{"compound": "the reaction HiPr-amd* → iPr-amd* + H* on Si-terminated NiSi2(111)", "system": "HiPr-amd: N,N'-diisopropylacetamidine, iPr-amd: N,N'-diisopropylacetamidinate", "method": "harmonic transition-state theory on r²SCAN+rVV10//rev-vdW-DF2", "remark": "the same calculation in rev-vdW-DF2 missed its lab check on barriers", "200 °C forward rate constant, log10(k/s⁻¹)": 6.4, "300 °C forward rate constant, log10(k/s⁻¹)": 7.6, "400 °C forward rate constant, log10(k/s⁻¹)": 8.4, "log10(k_rev/s⁻¹) at 300 °C, per site at unit coverages": 4.5, "base-10 logarithm of the reactive sticking coefficient at 300 °C": 0.0}
{"compound": "gas-phase reaction ZnCl(OtBu) → ZnCl + OtBu", "method": "CCSD(T)//PBE0-D3(BJ)", "remark": "not checked against measurements", "bond dissociation enthalpy (BDE) at 298 K [kJ mol⁻¹]": 379.5}
{"compound": "Mo", "space_group": "Im-3m", "system": "off-center H on Mo's site", "method": "RPBE + defect scattering theory", "residual resistivity per atomic percent in the dilute limit [μΩ cm per at.%]": 5.48}
{"compound": "gas-phase reaction BH2(iPr) → BH2 + iPr", "method": "a collision-limit estimate on CCSD(T)//PBE0-D3(BJ)", "remark": "not checked against measurements", "maximum possible log10 k∞ at 200 °C, k∞ in s⁻¹": -26.0, "maximum possible log10 k∞ at 300 °C, k∞ in s⁻¹": -18.2, "maximum possible log10 k∞ at 400 °C, k∞ in s⁻¹": -12.7}
{"compound": "Pt", "space_group": "Fm-3m", "system": "Hf on Pt's site at the coherent twin boundary on (111)", "method": "RPBE on r²SCAN geometries", "remark": "not checked against measurements", "E_seg at the site nearest the fault plane, negative for binding [eV]": -0.033, "segregation energy at the lowest-energy site near the fault (negative = bound) [eV]": -0.087}
{"compound": "SiH2Cl2 on fluorinated rutile TiO2(110) (5.2 terminal F and 5.2 bridging F per nm²)", "system": "adsorbed without dissociation, 0.87/nm²", "method": "RPBE-D3//r²SCAN+rVV10", "remark": "not checked against measurements; depends on the slab's thickness; the surface is metastable, as it has a lower form; at best metastable, as a reacted form is lower in r2SCAN+rVV10", "E_ads (negative for stable adsorption) [eV]": -0.34}
{"compound": "Al-substituted rutile TiO2 (8-f.u. supercell, 2 Al_Ti, 1 oxygen vacancy)", "system": "lowest arrangement found, (110) film strained 50% of the way to the lattice of IrO2, space group Cm, the ideal rutile cell's axes a ≤ b, single domain at 0 K and fixed strain", "method": "r²SCAN+rVV10 with PBEsol's Born charges and ε∞", "remark": "this method missed its lab check; undoped rutile TiO2 comes out much too soft", "lowest principal static k-value": 30.4, "median eigenvalue of the static permittivity tensor εs": 32.3, "static dielectric constant κ along the highest-permittivity principal axis": 89.3}
{"compound": "amorphous Si3N4 with 4.3 NH2 and 4.3 NH per nm²", "system": "reaction N-H* + SiH3(NiPr2) → N-SiH2(NiPr2)* + H2 (SiH3(NiPr2) = (diisopropylamino)silane), 1.16 nm² cell", "method": "rev-vdW-DF2//r²SCAN+rVV10", "remark": "r2SCAN+rVV10 missed its lab check on barriers; a lower path may exist; its edge-sharing tetrahedra may be unusually reactive; one patch of a glass that a learned potential made; the slab has a lower form", "energy barrier with respect to the adsorbed state [eV]": 1.28, "ΔE‡ relative to the separated reactants [eV]": 0.68}
{"compound": "self-trapped holes (a peroxide at charge +2) in amorphous In-Ga oxide (In:Ga = 1:5)", "system": "on atoms within a few Å of an O site at the top of the valence band, originally bonded to Ga at 1.84 Å, Ga at 1.89 Å, Ga at 1.95 Å", "method": "DD-PBE0", "remark": "a learned potential made the glass; not checked against measurements, and a related check on crystals missed; a single hole may be bound too weakly; one site in one model", "transition level ε(+2/+1) measured down from the CBM [eV]": 2.07, "transition level ε(+1/0) measured down from the CBM [eV]": 2.95, "transition level ε(+2/+1) measured from the VBM [eV]": 2.25, "transition level ε(+1/0) measured from the VBM [eV]": 1.37}
{"compound": "monoclinic gallium(III) oxide", "system": "N at an interstitial site, charge +1, spin 1, about Cs symmetry, nucleus: Ga with 5 O at 1.91 to 2.09 Å and 1 N at 2.04 Å, 2.04 Å from the atom with the most spin, mean of 2 alike", "method": "DD-PBE0 on HSE06 geometries", "remark": "the isotropic part lacks core polarization", "gallium-69 contact hyperfine constant [MHz]": 69.2, "axial hyperfine coupling constant b of ⁶⁹Ga (with A∥ = a + 2b) [MHz]": 9.98}
{"compound": "the reaction star-C4* → CCC* + C* on Al/Rh-terminated RhAl(110)", "system": "star-C4: three bare carbon atoms around a fourth", "method": "optB88-vdW//rev-vdW-DF2", "remark": "not checked against measurements", "reaction energy with each species adsorbed separately [eV]": -0.65}
{"compound": "α-aluminium fluoride", "space_group": "R-3c, #167", "system": "Ru incorporated on the Al sublattice, Δμi = 0 for all elements, relative to the elemental phases", "method": "HSE", "remark": "a hybrid suits this metal reservoir poorly; not checked against measurements", "formation energy ΔEf with the Fermi level at the center of the bandgap [eV]": 8.01, "ground-state defect charge for EF − EV = Eg/2 [e]": 0.00, "formation energy at the VBM for charge state +2 [eV]": 2.81, "formation energy at the VBM for charge state +1 [eV]": 4.26, "formation energy at the VBM for charge state 0 [eV]": 8.01, "formation energy at the VBM for charge state -1 [eV]": 14.78}
{"compound": "one CO molecule on free-standing graphene with a six-atom hole (one ring) whose 6 rim atoms are replaced by N", "method": "rev-vdW-DF2 on r²SCAN+rVV10 geometries", "remark": "r2SCAN+rVV10 missed its lab check on the few such cases measured", "E_ads (physisorption, negative = bound) [eV]": -0.199}
{"compound": "the reaction 28 TiAl(s) + Ti(N(CH3)2)2Cl2(g) → 14 TiAl2(s) + TiCl2(s) + 2 Ti2N(s) + 6 TiH2(s) + 4 TiC(s)", "method": "RPBE//rev-vdW-DF2", "remark": "this method missed its lab check, putting depositions too far uphill", "electronic energy change of the reaction, ΔE [eV]": -12.70, "reaction free energy at 200 °C with each gas at 1 bar [eV]": -11.20, "reaction free energy at 300 °C with each gas at 1 bar [eV]": -10.68, "reaction free energy at 400 °C with each gas at 1 bar [eV]": -10.19}
{"compound": "one iron atom on free-standing monolayer 1H-MoS2 with a vacancy of one molybdenum and all its six sulfur neighbours", "method": "HSE06+rVV10 on r²SCAN+rVV10 geometries", "remark": "the same calculation in r2SCAN+rVV10 missed its lab check; the empty opening is metastable", "E_sheet + E_free atom − E_sheet+atom at the most stable site [eV]": 5.26, "energy of the most strongly bound site measured from the adatom state on the pristine sheet [eV]": -4.23}
{"compound": "amorphous indium gallium zinc oxide with an atomic ratio of In:Ga:Zn = 1:2:1", "system": "O atom (bonded to 1 In and 2 Ga; 2.61 Å from the defect) at an O vacancy holding one H (charge -1; as H on metal; the missing O was bonded to 1 In, 2 Ga and 1 Zn; nearest metals Ga at 1.8 Å, In at 2.0 Å, In at 2.2 Å, Zn at 2.5 Å and In at 3.2 Å)", "method": "HSE06 on r²SCAN geometries", "remark": "such values missed their lab check; a learned potential made the glass; the structure isn't a minimum in HSE06; metals trap two of the electrons, and in HSE06 such forms are almost never as stable as charge +1", "¹⁷O C_Q [MHz]": 6.48}
{"compound": "Si adatom on Si-terminated W5Si3-type W5Si3(110)", "system": "unreconstructed surface", "method": "RPBE", "remark": "the same calculation in r2SCAN missed its lab check on pure metals' adatoms; another, rearranged cut of this plane is lower", "migration energy barrier in the [001] direction [eV]": 0.48, "diffusion activation energy Q = E_f + Em along [001], stoichiometric crystal at 300 °C [eV]": 1.35, "saddle-point energy for migration along [001] relative to the path's lowest metastable state [eV]": 0.38, "Em (⊥ [001]) [eV]": 1.01, "effective diffusion barrier across [001], formation energy plus migration barrier, stoichiometric crystal at 300 °C [eV]": 1.88}
{"compound": "4H-silicon carbide", "system": "Pt at an interstitial site, spin magnetic moments of 0 and 1 μB in charge states 0 and -1, respectively", "method": "DD-r²SCAN", "remark": "such values missed their lab check", "lattice relaxation energy in charge state 0, starting from the relaxed structure of charge state -1 [eV]": 0.77, "Huang–Rhys factor in charge state 0, starting from the geometry of charge state -1": 25, "1D effective phonon energy ħΩ, charge 0, 0/-1 CCD [meV]": 28, "1D effective phonon energy ħΩ, charge -1, 0/-1 CCD [meV]": 30, "emission linewidth at 0 K for hole capture by the -1 charge state [eV]": 0.38}
{"compound": "gaseous CF3COOH⁻", "system": "doublet, anion of: trifluoroacetic acid", "method": "ωB97X-D3(BJ)", "remark": "the ion is at best metastable", "C-F bond length (min.) [Å]": 1.362, "longest C–F bond distance [Å]": 1.388, "C–C distance [Å]": 1.502, "C-O bond length (min.) [Å]": 1.271, "longest C–O bond distance [Å]": 1.437, "O–H bond length [Å]": 0.965}
{"compound": "single HF molecule interacting with a perfect freestanding hexagonal SiO2 bilayer", "system": "in its well within the opening", "method": "r²SCAN+rVV10", "pore expansion (mean in-plane displacement of the nearest atoms away from the guest) [Å]": -0.08, "max. atomic displacement (sheet) [Å]": 0.18, "total magnetic moment μ_tot (spin contribution) [μ_B]": 0.00}
{"compound": "alpha-zirconium diantimonide", "system": "relaxed using the r2SCAN functional, c the shortest axis and b the longest", "method": "LAK", "average carrier speed at the Fermi level [×10⁵ m/s]": 4.22}
{"compound": "gaseous Al(vinyl)3", "system": "name: trivinylaluminium", "method": "ωB97X-D3(BJ)", "Hirshfeld charge on Al [e]": 0.55, "Hirshfeld charge on each vinyl ligand [e]": -0.18}
{"compound": "a 3-atom W cluster on Si(111), with one CH3 on each top Si atom", "system": "lowest heaped or upright form", "method": "r²SCAN+rVV10", "shortest intracluster W–W distance [Å]": 2.24, "min. distance to a surface hydrogen atom [Å]": 2.25, "cluster net charge from Bader analysis [e]": 0.11, "Hirshfeld-partitioned net spin moment on the supported cluster [μ_B]": 0.1, "E_adh (vs. isolated cluster at its as-adsorbed geometry, positive if bound) [eV]": 0.70}
{"compound": "cubic calcium fluoride", "system": "Ge incorporated on the Ca sublattice", "method": "r²SCAN with HSE06 band edges", "remark": "an unsure finite-size correction; a charge may not be stable; the host's gap may be too narrow", "transition level ε(−2/−3) measured from the VBM [eV]": 8.18, "transition level ε(−2/−3) measured down from the CBM [eV]": 1.27}
{"compound": "Ba3Ti2O7 (Ruddlesden-Popper)", "system": "(001) film at +2% biaxial strain, space group Fmm2, the ideal Ruddlesden-Popper cell's axes a ≤ b, single domain at 0 K and fixed strain", "method": "GGA-PBEsol", "remark": "the same calculation in r2SCAN+rVV10 missed its lab check; the cell is polar, so this may be a frozen ferroelectric's response", "lowest principal static k-value": 24.3, "median eigenvalue of the static permittivity tensor εs": 27.2, "static dielectric constant κ along the highest-permittivity principal axis": 42.7}
{"compound": "adlayer of CH3O on Si-terminated IrSi(011) (axes b < a < c)", "system": "cell cross-section 1.57 nm^2", "method": "rev-vdW-DF2", "remark": "not checked against measurements; the surface itself rearranges; at best metastable in rev-vdW-DF2; may be far too high, as forms that rebuild the surface were set aside", "mean formation energy per adsorbate at 10.8 per nm², referenced to CH4(g), H2O(g) and H2(g) [eV]": 0.66}
{"compound": "N2O on fluorinated monoclinic HfO2(001) with F_br at 7.6 nm⁻²", "system": "adsorbed without dissociation, 0.95/nm²", "method": "r²SCAN+rVV10", "remark": "one of several forms of this termination; the surface is metastable, as it has a lower form", "q_ads (Bader, net) [e]": 0.02, "adsorption-induced vacuum level shift [eV]": -0.38}
{"compound": "vanadium mononitride", "space_group": "P-6m2, #187", "system": "neutral N vacancy defect, N chemical potential set to that of the pure element", "method": "PBEsol on rescaled r²SCAN geometries", "remark": "not checked against measurements", "formation energy [eV]": 3.89}
{"compound": "H-terminated Ge(100)-(2×1) (one H per dimer atom)", "system": "band of the Ge-H stretch of GeH bonded to three Ge (one mode per cell) at the reacting site after the step Ge-H* + HfCl4 → Ge-HfCl3* + HCl, supercell cross-section 1.3 nm²", "method": "r²SCAN+rVV10", "remark": "not checked against measurements; this method's intensities are noisy on Si and Ge, and weak ones by twofold or more; the product may have lower forms", "infrared band strength per cell for out-of-plane polarisation [km/mol]": 16}
{"compound": "Si-rich hydrogenated amorphous silicon nitride (a-SiN:H, 13 at.% H, Si52N56H16 supercell)", "system": "reaction Si-N + H2O → Si-OH + H-N of one molecule with one Si-N bond, one Si–N bond (1.78 Å) chosen for a low-lying TS, with 3 N and 1 Si around the attacked Si and 3 Si around the leaving N, whose other bonds lie at 103° and 113° to it", "method": "r²SCAN on r²SCAN+rVV10 geometries", "remark": "barely checked against measurements; the glass is a bond-switching model; probably about 0.2 eV too low, to judge by coupled cluster on molecules", "transition-state energy relative to the gas-phase molecule and pristine glass [eV]": 0.02, "E_act with respect to the molecule's most favorable state next to the bond [eV]": 0.42}
{"compound": "bare Cu(111)", "system": "reaction BuNH2 → C4H10N* + H* (by N-H scission; BuNH2 = butylamine), 0.88 nm² cell, gas at 10 Pa", "method": "transition-state theory on rev-vdW-DF2//r²SCAN+rVV10", "remark": "this method missed its lab check on sticking probabilities", "base-10 logarithm of the unimolecular rate constant from the adsorbed state in s⁻¹ at 250 °C": -0.3}
{"compound": "c-indium(III) oxide", "system": "vanadium incorporated on the In sublattice, 1 × 10²⁰ cm⁻³ defects in the +2 charge state on C2 indium sites, excluding phonon scattering by free carriers", "method": "HSE06 (partly with r²SCAN force constants) + T-matrix and Boltzmann transport", "remark": "the same calculation in r2SCAN missed its lab check on dopants that give free carriers; the defect's scattering is probably a little low", "LTC at 300 K with the defect modelled solely by changes in interatomic force constants [W/m·K]": 10.3}